1. tetragonal AgMgSbO4 (space group I-4): HISS (remark: doubtful) hole conductivity effective mass (directional harmonic mean) 4.907 m0
2. monoclinic SrV2O6 (space group C2/m), at 2 GPa: HSE06 theoretical lowest direct bandgap 4.094 eV